First-principles data

r²SCAN predicts that Pd2CuIn (P4/mmm) has a states at the Fermi level per eV per atom of its element (Pd 4d) of 0.12, a states at the Fermi level per eV per atom of its element (Cu 3d) of 0.076, a states at the Fermi level per eV per atom of its element (In 5s) of 0.089 and a states at the Fermi level per eV per atom of its element (In 5p) of 0.27.

r2SCAN+rVV10 predicts that CsLiBr2 (P4/nmm) has a mean Bader charge (Cs) of 0.84 e, a mean Bader charge (Li) of 0.90 e and a mean Bader charge (Br) of -0.87 e.

HSE gives CuGa2(SeO3)4 (P21/c) a sizes of the largest moments within atomic spheres (Cu) of 0.77 μB.

r2SCAN+rVV10 predicts that Sr3SnSe4 (Pmm2) has a mean Bader basin volume (Sr) of 19.4 Å³, a mean Bader basin volume (Sn) of 25.8 Å³ and a mean Bader basin volume (Se) of 38.7 Å³.

Experimentally, GaTe (monoclinic, C2/m) has a hole mass of 1.34 m_e. r2SCAN+rVV10 predicts that GaTe (No. 12) has an electron mass within layers of 0.31 m_e, an electron density of states mass of 0.97 m_e, an effective density of conduction states at 300 K of 2.4e+19 per cm³, a distance to the next conduction band of 0.85 eV, a hole mass of 0.41 m_e and a hole mass within layers of 0.42 m_e.

r2SCAN+rVV10 gives C10H12N6O2 (No. 14) a formation energy of -0.1 eV/atom.

r²SCAN predicts that Sr4Pd2Au (Cm) has a plasma frequency of 2.42 eV, a rms Fermi velocity of 4.28 ×10⁵ m/s, a resistivity times mean free path of 39.1 ×10⁻¹⁶ Ω m², a lowest plasma frequency of 1.87 eV, a highest plasma frequency of 2.84 eV and a resistivity times mean free path along best axis of 29.4 ×10⁻¹⁶ Ω m².

r²SCAN predicts that La8ScMg2 (No. 12) has a net magnetic moment of 0.0 μB/atom.

r2SCAN+rVV10 predicts that Nb2PtTe6 (No. 12) has a wavelength (dip in reflectance) of 520 nm and a reflectance (dip in reflectance) of 40 %.

r²SCAN predicts that BaSr4Nb5O15 (No. 123) has an elastic constant (C11) of 370 GPa, an elastic constant (C12) of 101 GPa, an elastic constant (C13) of 97.9 GPa, an elastic constant (C33) of 367 GPa, an elastic constant (C44) of 71.0 GPa and an elastic constant (C66) of 71.8 GPa.

r²SCAN gives MgHfCuIn (No. 99) a states at the Fermi level per eV per atom of its element (Hf 5d) of 1.39, a states at the Fermi level per eV per atom of its element (Cu 3d) of 0.16, a states at the Fermi level per eV per atom of its element (In 5s) of 0.080 and a states at the Fermi level per eV per atom of its element (In 5p) of 0.30.

HSE gives Na2ZnMn2O6 (No. 12) a calculated least direct gap of 3.49 eV.

r2SCAN+U shifted to the HSE06 gap gives CoMn2Ti3(PO4)6 (No. 1) a refractive index at 589 nm (at 55° from a) of 1.88, a refractive index at 589 nm (at 55° from b) of 1.89 and a refractive index at 589 nm (at 34° from c) of 1.92.

HSE gives RbAg3GeS4 (P21/m) a calculated band gap of 2.3 eV.

r2SCAN+U+rVV10 shifted to the HSE06 gap gives WSCl4 (P-1) a refractive index at long wavelengths of 2.27, an electronic permittivity of 5.17, a refractive index at 589 nm of 2.49, a birefringence at long wavelengths of 0.196, a birefringence at 589 nm of 0.277 and a Abbe number of 6.1.

r²SCAN predicts that YPt4Sn12 (No. 204) has a unscreened plasma energy of free electrons of 3.37 eV, a lowest plasmon of 14.47 eV, a plasmonic quality −ε1/ε2 at 633 nm of 0.05, a sunlight absorbed by an opaque piece of 35 %, a daylight through a 10 nm film of 17 % and a mean interband ε2 from 800 to 2500 nm of 52.

r²SCAN predicts that Sm9Ga4 (No. 87) has a shear modulus of 25.9 GPa, a Young's modulus of 66.5 GPa, a Poisson ratio of 0.28, a density of 7.50 g/cm³, a hydrostatic bulk modulus of 50.9 GPa and a universal anisotropy index of 0.59.

r²SCAN gives Y6As2P3Te (C2/m) an elastic constant (C44) of 82.1 GPa, an elastic constant (C55) of 51.2 GPa, an elastic constant (C66) of 47.3 GPa, an elastic constant (C15) of 16.2 GPa, an elastic constant (C25) of -8.8 GPa and an elastic constant (C35) of -7.5 GPa.

r2SCAN+rVV10 shifted to the HSE06 gap predicts that K2NaTlAs2 (No. 72) has a refractive index at long wavelengths of 2.99, an electronic permittivity of 8.96, a refractive index at 589 nm of 3.50, a birefringence at long wavelengths of 0.262, a birefringence at 589 nm of 1.163 and an onset of direct absorption at 1 per μm of 1.12 eV.

r2SCAN shifted to the HSE06 gap gives CsPrSiO4 (No. 11) a refractive index at long wavelengths of 1.71, an electronic permittivity of 2.94, a refractive index at 589 nm of 1.73, a birefringence at long wavelengths of 0.037, a birefringence at 589 nm of 0.038 and a Abbe number of 52.

r²SCAN gives LaZrIn2 (No. 123) a reflectance (450 nm) of 48 %, a reflectance (550 nm) of 54 %, a reflectance (633 nm) of 56 % and a reflectance (650 nm) of 56 %.

r2SCAN+rVV10 predicts that C24H28B2CaN16O2 (P-1) has an elastic constant (C24) of 0.8 GPa, an elastic constant (C25) of 2.2 GPa, an elastic constant (C26) of -2.1 GPa, an elastic constant (C34) of -3.5 GPa, an elastic constant (C35) of 4.7 GPa and an elastic constant (C36) of -2.4 GPa.

r²SCAN predicts that Rh5Pt12Ag (No. 12) has a states at Fermi level with spin-orbit coupling of 1.26 per eV per atom.

r²SCAN predicts that ScPdPtIn (No. 216) has a formation energy of -1.0 eV/atom.